| Formula | Space group | System | Method | Remark | Result |
|---|---|---|---|---|---|
| defect chalcopyrite HgAl2Te4 | - | - | ensemble Monte Carlo (on r2SCAN's valleys corrected by HSE06) | - | electron drift velocity vd at E = 100 kV/cm 0.81 10⁷ cm/s |
| ZnAlSbTe | R3m | - | ensemble Monte Carlo (on r2SCAN's valleys corrected by HSE06) | - | electron drift velocity vd at E = 100 kV/cm 0.65 10⁷ cm/s |
| Ga2TeSe2 | I41md | - | ensemble Monte Carlo (on r2SCAN's valleys corrected by HSE06) | - | electron drift velocity vd at E = 100 kV/cm 0.54 10⁷ cm/s |
| Al2BiAs | I-42d | - | ensemble Monte Carlo (on r2SCAN's valleys corrected by HSE06) | - | electron drift velocity vd at E = 100 kV/cm 0.95 10⁷ cm/s |
| ScAsTe | Pnma | - | ensemble Monte Carlo (on r2SCAN's valleys corrected by HSE06) | with couplings borrowed from higher states | electron drift velocity vd at E = 100 kV/cm 0.41 10⁷ cm/s |
| Li2TiN2 | P-3m1 | - | ensemble Monte Carlo (on r2SCAN's valleys corrected by HSE06) | with imaginary phonons left out | electron drift velocity vd at E = 100 kV/cm 0.54 10⁷ cm/s |
| Zn2In2S5 | P63mc | - | ensemble Monte Carlo (on r2SCAN's valleys corrected by HSE06) | - | electron drift velocity vd at E = 100 kV/cm 1.15 10⁷ cm/s |
| ZnGeAsP | I212121 | - | ensemble Monte Carlo (on r2SCAN's valleys corrected by HSE06) | - | electron drift velocity vd at E = 100 kV/cm 0.67 10⁷ cm/s |
| Cu2CdSiTeSe3 | Cm | - | ensemble Monte Carlo (on r2SCAN's valleys corrected by HSE06) | - | electron drift velocity vd at E = 100 kV/cm 0.71 10⁷ cm/s |
| Ag2HgSiSe3S | Cm | - | ensemble Monte Carlo (on r2SCAN's valleys corrected by HSE06) | with imaginary phonons left out | electron drift velocity vd at E = 100 kV/cm 0.85 10⁷ cm/s |
| GaAlP2 | P-4m2 | - | ensemble Monte Carlo (on r2SCAN's valleys corrected by HSE06) | - | electron drift velocity vd at E = 100 kV/cm 1.29 10⁷ cm/s |
| CaCdSe2 | P4/nmm | - | ensemble Monte Carlo (on r2SCAN's valleys corrected by HSE06) | - | electron drift velocity vd at E = 100 kV/cm 0.69 10⁷ cm/s |
| ZnBeSi2N4 | I-4 | - | ensemble Monte Carlo (on r2SCAN's valleys corrected by HSE06) | - | electron drift velocity vd at E = 100 kV/cm 1.66 10⁷ cm/s |
| MgHgGe2P4 | I-4 | - | ensemble Monte Carlo (on r2SCAN's valleys corrected by HSE06) | - | electron drift velocity vd at E = 100 kV/cm 0.82 10⁷ cm/s |
| ThCu2P2 | P-3m1 | - | ensemble Monte Carlo (on r2SCAN's valleys corrected by HSE06) | - | electron drift velocity vd at E = 100 kV/cm 0.57 10⁷ cm/s |
| Cu2BeGeS4 | I-42m | - | ensemble Monte Carlo (on r2SCAN's valleys corrected by HSE06) | - | electron drift velocity vd at E = 100 kV/cm 0.88 10⁷ cm/s |
| InSiTe3 | P-31m | - | ensemble Monte Carlo (on r2SCAN's valleys corrected by HSE06) | with couplings borrowed from higher states | electron drift velocity vd at E = 100 kV/cm 0.50 10⁷ cm/s |
| Be2SnGeP4 | I-4 | - | ensemble Monte Carlo (on r2SCAN's valleys corrected by HSE06) | with couplings borrowed from higher states | electron drift velocity vd at E = 100 kV/cm 1.07 10⁷ cm/s |
| ZnAl2Se4 | I-4 | - | ensemble Monte Carlo (on r2SCAN's valleys corrected by HSE06) | - | electron drift velocity vd at E = 100 kV/cm 1.31 10⁷ cm/s |
| Cu3TaTe2Se2 | Cmm2 | - | ensemble Monte Carlo (on r2SCAN's valleys corrected by HSE06) | - | electron drift velocity vd at E = 100 kV/cm 0.24 10⁷ cm/s |
| TiGeO4 | Cmmm | bands: hse06, direction: fastest, kelvin: 300, field: 100, length: 50, height: 0.05 | ensemble Monte Carlo (on r2SCAN's valleys corrected by HSE06, with an input set by hand) | with an input chosen by hand | electron drift velocity vd at E = 100 kV/cm 0.69 10⁷ cm/s; average energy per electron in an electric field of 100 kV/cm 0.072 eV; average electron transit velocity for the first 50 nm traveled in a 100 kV/cm field 0.66 10⁷ cm/s; Monte Carlo electron mobility along the field 110 cm²/(V s) |
| chalcopyrite-type BeSiP2 | - | - | ensemble Monte Carlo (on r2SCAN's valleys corrected by HSE06) | - | electron drift velocity vd at E = 100 kV/cm 1.40 10⁷ cm/s |
| MgBeSn2P4 | I-4 | - | ensemble Monte Carlo (on r2SCAN's valleys corrected by HSE06) | - | electron drift velocity vd at E = 100 kV/cm 0.80 10⁷ cm/s |
| Cs2SiS3 | C2/m | bands: hse06, direction: fastest, kelvin: 300, field: 100, length: 50, mass: 0.335, alpha: 0.5 | ensemble Monte Carlo (on r2SCAN's valleys corrected by HSE06, with an input set by hand) | with an input chosen by hand | electron drift velocity vd at E = 100 kV/cm 0.31 10⁷ cm/s; average energy per electron in an electric field of 100 kV/cm 0.045 eV; average electron transit velocity for the first 50 nm traveled in a 100 kV/cm field 0.304 10⁷ cm/s; Monte Carlo electron mobility along the field 32 cm²/(V s) |